Calculations on a neutral sulfur antisite on the phosphorus site (SP) in orthorhombic TlPS₃ (Immm, no. 71) (40-atom cell) with r²SCAN yield a total spin moment per cell of 1 μB and a max. atomic spin moment ms of 0.186 μB. Calculations on Sc substituting for Mo (site 2 of 3) in TaMo3Se6Te2 (P3m1) (1 in 9) with HSE06 (remark: doubtful: the run may have ended in a false, metastable or unconverged electronic or spin state) yield a total spin moment per cell of 0.331 μB and a max. atomic spin moment ms of 0.242 μB. Calculations on substitutional nitrogen on the oxygen site (NO) (6-fold site) in tetragonal Rb₂LaNb₂O₇Cl (P4/mmm, no. 123) (14.3% N) with r²SCAN yield a total spin moment per cell of 1 μB. Calculations on substitutional rhenium on the palladium site (RePd) in L12 Pd₃Sn (Pm3̄m, no. 221) (1 in 24) with PBEsol (remark: doubtful: the moment doesn't fit the electron count, so bands are partly filled on this k-mesh) yield a total spin moment per cell of 2.446 μB and a max. atomic spin moment ms of 1.264 μB. Calculations on substitutional tungsten on the silicon site (WSi) (site 1 of 5) in trigonal SiC (P3m1, no. 156) (1 in 20) with mBJ yield a total spin moment per cell of 2 μB and a max. atomic spin moment ms of 1.397 μB. Calculations on a neutral vacant vanadium site (Va_V) in monoclinic ScVO₄ (P2/c, no. 13) (48-atom cell) with PBEsol yield a total spin moment per cell of 5 μB and a max. atomic spin moment ms of 1.073 μB. Calculations on substitutional iridium on the tungsten site (IrW) in monoclinic WAlO₄ (C2/m, no. 12) (1 in 6) with PBEsol yield a total spin moment per cell of 1 μB and a max. atomic spin moment ms of 0.410 μB. With PBEsol, we obtain for substitutional zirconium on the zinc site (ZrZn) in hexagonal ZnSe (1 in 24) (remark: doubtful: the moment doesn't fit the electron count, so bands are partly filled on this k-mesh) a total spin moment per cell of 1.75 μB and a max. atomic spin moment ms of 0.878 μB. With r2SCAN+D3(BJ), we obtain for a neutral Ru vacancy in RuI3 (P-31m) (24-atom cell) (remark: doubtful: the smearing may have much effect on the result) a total spin moment per cell of 7.523 μB. Calculations on Sb substituting for Se in a sheet of Ga2SeS (1 in 8) with PBEsol yield a total spin moment per cell of 1 μB and a max. atomic spin moment ms of 0.184 μB. With LDA, we obtain for substitutional magnesium on the germanium site (MgGe) in argutite (GeO₂) (1 in 8) (remark: doubtful: the moment doesn't fit the electron count, so bands are partly filled on this k-mesh) a total spin moment per cell of 0.813 μB and a max. atomic spin moment ms of 0.062 μB. Calculations on a neutral vacant arsenic site (VAs) in zincblende AlAs (F4̄3m, no. 216) (54-atom cell) with r²SCAN (remark: doubtful: the moment doesn't fit the electron count, so bands are partly filled on this k-mesh) yield a total spin moment per cell of 0.747 μB and a max. atomic spin moment ms of 0.040 μB. Calculations on substitutional selenium on the chlorine site (SeCl) in hexagonal FrCdCl₃ (P6₃/mmc, no. 194) (1 in 18) with EV93 yield a total spin moment per cell of 1 μB and a max. atomic spin moment ms of 0.547 μB. With LDA, we obtain for triclinic Cs₆Na₃Ir₃O₂Cl₁₆ (P1, no. 1) (middle pair) a total spin moment per cell of 2 μB and a max. atomic spin moment ms of 0.513 μB. With r²SCAN, we obtain for K substituting for Cs in Cs2NpBr6 (Fm-3m) (1 in 8) (remark: doubtful: the cell isn't fully relaxed) a total spin moment per cell of 12 μB and a max. atomic spin moment ms of 3.156 μB. Calculations on a neutral Li interstitial in Cs3PS3 (R3m) (56-atom cell) with r²SCAN yield a total spin moment per cell of 1 μB and a max. atomic spin moment ms of 0.313 μB. With r2SCAN+D3(BJ), we obtain for substitutional tin on the antimony site (SnSb) in orthorhombic ordered AlAs₀.₇₅Sb₀.₂₅ (I2₁2₁2₁, no. 24) (1 in 4) (remark: doubtful) a total spin moment per cell of 0.184 μB and a max. atomic spin moment ms of 0.065 μB. With PBEsol, we obtain for substitutional gallium on the silicon site (GaSi) in scheelite-type ZrSiO₄ (1 in 10) (remark: doubtful: the moment doesn't fit the electron count, so bands are partly filled on this k-mesh) a total spin moment per cell of 0.861 μB and a max. atomic spin moment ms of 0.057 μB. With WC, we obtain for a neutral vacant cesium site (VCs) in rhombohedral CsTlBr₂ (R3̄m, no. 166) (28-atom cell) a total spin moment per cell of 0.995 μB and a max. atomic spin moment ms of 0.086 μB. With rVV10, we obtain for a neutral vacant arsenic site (VAs) (site 4 of 4) in triclinic As₂OS₂ (P1, no. 1) (30-atom cell) a total spin moment per cell of 1 μB and a max. atomic spin moment ms of 0.130 μB. Calculations on substitutional tin on the gallium site (SnGa) (site 2 of 2) in trigonal ordered Ga₀.₂₅Al₀.₇₅As (P3m1, no. 156) (25% Sn) with PBEsol (remark: doubtful) yield a total spin moment per cell of 0.224 μB and a max. atomic spin moment ms of 0.029 μB. Calculations on substitutional niobium on the gallium site (NbGa) in tetragonal Ga₂Te₅ (I4/m, no. 87) (25% Nb) with r2SCAN+rVV10 yield a total spin moment per cell of 2 μB and a max. atomic spin moment ms of 1.622 μB. With TM, we obtain for substitutional tin on the arsenic site (SnAs) (site 2 of 2) in rhombohedral In₇P₃As₄ (R3, no. 146) (1 in 8) (remark: doubtful) a total spin moment per cell of 0.241 μB and a max. atomic spin moment ms of 0.043 μB. Calculations on a neutral vacant magnesium site (VMg) in tetragonal Rb₂MgCl₂Br₂ (I4/mmm, no. 139) (35-atom cell) with r²SCAN yield a total spin moment per cell of 2 μB and a max. atomic spin moment ms of 0.296 μB. Calculations on substitutional gold on the magnesium site (AuMg) in tetragonal MgZn₂WN₄ (I4̄2m, no. 121) (1 in 5) with EV93 yield a total spin moment per cell of 0.997 μB and a max. atomic spin moment ms of 0.311 μB. Calculations on substitutional strontium on the sodium site (SrNa) (site 2 of 2) in tetragonal Na₂CdSnS₄ (I4̄, no. 82) (1 in 8) with LDA (remark: doubtful) yield a total spin moment per cell of 0.002 μB and a max. atomic spin moment ms of 0.000 μB. Calculations on a neutral phosphorus self-interstitial (Pᵢ) in trigonal K₃NaP₂O₆F₂ (P3̄m1, no. 164) (42-atom cell) with PBEsol yield a total spin moment per cell of 1 μB and a max. atomic spin moment ms of 0.098 μB. Calculations on Al substituting for Be in NaBeP (P-6m2) (12.5% Al) with HSE06 (remark: doubtful) yield a total spin moment per cell of 0.000 μB and a max. atomic spin moment ms of 0.000 μB. Calculations on a neutral Ba vacancy (site 1 of 2) in Ba3Hf2ZrO9 (P-3m1) (45-atom cell) with HLE16 yield a total spin moment per cell of 2 μB and a max. atomic spin moment ms of 0.129 μB. With r2SCAN+rVV10, we obtain for substitutional palladium on the antimony site (PdSb) (site 2 of 2) in trigonal GeSb₄Te₇ (1 in 16) (remark: doubtful: the moment doesn't fit the electron count, so bands are partly filled on this k-mesh) a total spin moment per cell of 1.199 μB and a max. atomic spin moment ms of 0.429 μB. Calculations on a neutral vacant germanium site (VGe) (site 2 of 2) in monoclinic ZrTiGe₂O₈ (P2, no. 3) (24-atom cell) with PBEsol yield a total spin moment per cell of 4 μB and a max. atomic spin moment ms of 0.601 μB. With PBEsol, we obtain for a neutral vacant oxygen site (VO) (next to 1 Nb and 1 Ta) in cubic K₄Ta₃NbO₁₂ (Im3̄m, no. 229) (40-atom cell) (remark: doubtful: the moment doesn't fit the electron count, so bands are partly filled on this k-mesh) a total spin moment per cell of 0.869 μB and a max. atomic spin moment ms of 0.089 μB.